## Ag2PdSnF8 in #2
SevenNet-0 (machine-learned potential) results
remark: doubtful: it relaxed to a cell whose proportions differ from the given one's by over 8%
bulk modulus B: 34 GPa

## Zr2O in #58
MACE-MPA-0 (machine-learned potential) results
remark: doubtful: it relaxed to a cell whose proportions differ from the given one's by over 8%
bulk modulus B: 179 GPa

## ZnBi2O6 in P-31m
GGA-PBEsol results
bulk modulus B: 116 GPa

## Nb2V2N5 in Cm
PET-MAD-S 1.6 (machine-learned potential) results
bulk modulus B: 224 GPa

## InNiO3 in #62
GGA-PBEsol results
remark: doubtful
bulk modulus B: 196 GPa

## InAu3Sn in #59
PET-OMat-S (machine-learned potential) results
bulk modulus B: 69 GPa

## LiSr4Ta3O12 in #229
MACE-MPA-0 (machine-learned potential) results
bulk modulus B: 127 GPa

## In3AlGaSbAs4 in #8
MACE-MPA-0+D3(BJ) (machine-learned potential) results
bulk modulus B: 58 GPa

## Y4SnSiS2 in #119
HISS results
bulk modulus B: 74 GPa

## PtPd2Au in #12
GGA-PBEsol results
remark: doubtful: it relaxed to a cell whose proportions differ from the given one's by over 8%
bulk modulus B: 217 GPa

## Pb2Sn2TeS3 in P4/mmm
GGA-PBEsol results
bulk modulus B: 57 GPa

## CsLiSnCl6 in #149
MACE-MPA-0+D3(BJ) (machine-learned potential) results
bulk modulus B: 14 GPa